First-principles data

According to r²SCAN, a 2D sheet of NiPtO4 (biaxial in-plane strain ε = +1%) has an E_vac − E_CBM of 6.93 eV. At the GGA-PBEsol level, a 2D sheet of ZnTe shows an E_vac − E_CBM of 4.20 eV.